Computed values

[DFT-PBEsol] HfAuAl in No. 216, neutral antisite Al on the Au sublattice, 48-atom cell (remark: doubtful: the moment doesn't fit the electron count, so bands are partly filled on this k-mesh): net spin magnetisation per cell = 1.213 μB, largest local spin magnetic moment μ_spin = 0.065 μB
[DFT-r2SCAN] Bi₃InSe₆ in No. 11, Bi-site Cd (site 1 of 3), 16.7% Cd (remark: doubtful): net spin magnetisation per cell = 0.397 μB, largest local spin magnetic moment μ_spin = 0.115 μB